| Compound | Space group | System | Theory | Remark | Substitution energy E_sub [eV] |
|---|---|---|---|---|---|
| AgBC₄N₄ | P4̄3m | Cr on the B site (Cr_B), substituted fraction x = 1/4 | r²SCAN | - | 3.27 |
| Co2NiAg | P4/mmm | Zn substituting for Ni, 1 in 8 | PET-OMat-S (machine-learned potential) | - | -0.32 |
| Bi2Te3-type In₂Te₃ | - | Cu on the In site (Cu_In), substituted fraction x = 1/14 | HSE06+D3(BJ) | - | 1.47 |
| HfGe5N8 | R-3m | P substituting for N (next to 4 Ge), 1 in 16 | MACE-MPA-0+D3(BJ) (machine-learned potential) | - | 1.85 |
| In3Ga3As2Sb4 | Pmm2 | Cd substituting for Ga (site 1 of 3), 1 in 6 | mBEEF | doubtful: it includes the strain energy of another functional's geometry | 0.59 |
| TiRh3 | P63/mmc | Au substituting for Rh, 1 in 18 | MACE-MPA-0 (machine-learned potential) | - | 0.58 |
| Ca₂Pd₉Bi | P4/mmm | Pt on the Pd site (Pt_Pd) (site 1 of 4), substituted fraction x = 1/18 | GGA-PBEsol | - | 0.25 |
| Rh₃Ga₂Al₂ | R3̄m | Sn on the Al site (Sn_Al), substituted fraction x = 1/8 | HSE06 | - | 1.27 |
| beta-ZnP₂ | - | In on the Zn site (In_Zn) (site 1 of 2), substituted fraction x = 1/8 | r2SCAN+D3(BJ)-ATM+SOC | - | 1.30 |
| Y₃AlC₃ | Pmma | B on the C site (B_C) (next to 1 Al), substituted fraction x = 1/12 | GGA-PBEsol | - | 1.02 |
| CaSc2Zr3N6 | P-1 | Ti substituting for Zr (site 2 of 2), 1 in 9 | MACE-MPA-0 (machine-learned potential) | - | 0.53 |
| Hf3Si | Pm-3n | Ta substituting for Hf, 1 in 24 | r2SCAN+SOC | doubtful: it includes the strain energy of another functional's geometry | 0.12 |
| Sc₂Ni₁₂P₇ | P6̄ | Ta on the Sc site (Ta_Sc) (15-fold site), substituted fraction x = 1/4 | GGA-PBEsol | - | 2.09 |
| In₂AsSb | P1 | Se on the Sb site (Se_Sb) (site 1 of 2), substituted fraction x = 1/8 | r2SCAN+SOC | doubtful: it includes the strain energy of another functional's geometry | -0.33 |
| TiFe₂Al₅ | I4/mmm | Ge on the Al site (Ge_Al) (13-fold site), substituted fraction x = 1/20 | HSE06 | doubtful: the cells may differ in a second way, such as a distortion that only some of them made, so their differences needn't come from the stated change | 0.55 |
| 1T-PdTe₂ | - | Zr on the Pd site (Zr_Pd), substituted fraction x = 1/9 | r²SCAN | - | -0.81 |
| MoReSn₂S₈ | P1 | Ge on the Sn site (Ge_Sn) (site 1 of 2), substituted fraction x = 1/6 | r2SCAN+rVV10 | - | 0.51 |
| Zr3VN4 | R-3m | Co substituting for V, 1 in 4 | GGA-PBEsol | doubtful | 2.61 |
| Ca₄N₂ClI | R3̄m | As on the N site (As_N), substituted fraction x = 1/8 | r²SCAN | - | 0.49 |
| ilmenite-type ZnTiO₃ | - | Cd on the Zn site (Cd_Zn), substituted fraction x = 1/8 | r2SCAN+D3(BJ)-ATM | - | 0.83 |
| Cd₆HgSeTe₆ | R3m | Br on the Te site (Br_Te) (site 4 of 6), substituted fraction x = 1/18 | MS-PBEl | doubtful: it includes the strain energy of another functional's geometry | 0.31 |
| alpha-Mg₃N₂ | - | Co on the Mg site (Co_Mg), substituted fraction x = 1/24 | GGA-PBEsol | - | 2.88 |
| WSTe | F4̄3m | Br on the S site (Br_S), substituted fraction x = 1/16 | vdW-DF2 | doubtful: it includes the strain energy of another functional's geometry | 0.99 |
| enargite-type Cu₃SbS₄ | - | Pd on the Sb site (Pd_Sb), substituted fraction x = 1/4 | SevenNet-0 (machine-learned potential) | - | 0.12 |
| Sr₂ZrAlO₆ | Fm3̄m | Ti on the Zr site (Ti_Zr), substituted fraction x = 1/4 | r²SCAN | - | 0.39 |
| chalcopyrite CdGeAs₂ | - | Bi on the Ge site (Bi_Ge), substituted fraction x = 1/10 | r2SCAN+SOC | doubtful: it includes the strain energy of another functional's geometry | 1.40 |
| A15 Nb₃Si | - | Mg on the Nb site (Mg_Nb), substituted fraction x = 1/24 | HSE06 | - | 0.79 |
| ScTiIrCo | F4̄3m | W on the Ti site (W_Ti), substituted fraction x = 1/8 | SevenNet-l3i5 (machine-learned potential) | - | 1.63 |
| Zn2GeO4 | R-3 | Cu substituting for Zn (site 1 of 2), 1 in 12 | optB88-vdW | doubtful: it includes the strain energy of another functional's geometry | 2.77 |
| pyrite IrO₂ | - | H on the O site (H_O), substituted fraction x = 1/16 | SevenNet-0 (machine-learned potential) | - | 2.91 |
| hexagonal ZnTe | P6₃mc | Bi on the Zn site (Bi_Zn), substituted fraction x = 1/18 | LDA | - | 2.60 |
| Pb7S2Te5 | P-1 | Ga substituting for Pb (next to 3 S and 3 Te), 1 in 14 | PET-MAD-S 1.6 (machine-learned potential) | - | 0.86 |